{"compound": "Al(N(CH3)2)(Me-amd) adsorbed on Al/Ru-terminated RuAl(110)", "system": "Me-amd: N,N'-dimethylacetamidinate", "method": "rev-vdW-DF2", "shortest bond from adsorbate Al to surface Ru [Å]": 2.50, "shortest bond from adsorbate Al to surface Al [Å]": 2.89, "shortest bond from adsorbate N to surface Ru [Å]": 2.23, "longest Al-N bond length within the adsorbate [Å]": 1.95, "longest C-N bond length within the adsorbate [Å]": 1.47, "Al-C bond length within the adsorbate [Å]": 2.35}